Simulation summary

Calculations on a Si vacancy with added 2 H near the interface of SiO2 on the polar faces of 4H-SiC (3.2 Å into the 4H-SiC from interface 1, the Si face, (0001), of 4H-SiC against SiO2) with DFT (r2SCAN) (remark: one site in one model; shallow levels aren't counted; a broken-symmetry spin state) yield a stable charge with the Fermi level at the VBM of 4H-SiC of 0.00 e and a stable charge with the Fermi level at the CBM of 4H-SiC of -2 e.